Calculated properties

clean monoclinic HfO₂(1̄11) surface, surface Hf atom (bonded to H and 6 O; 1.3 Å below the adsorbate-free surface's top heavy atom) beside reacted SiH3(NiPr2) (split into C6H16NSi (on O) and H (on Hf)), at a coverage of 0.76/nm²
functional: r2SCAN+rVV10
remark: other products may be lower
bonded Hf–H distance: 1.95 Å
shortest Hf-O bond distance: 2.05 Å
maximum Hf–O bond length: 2.24 Å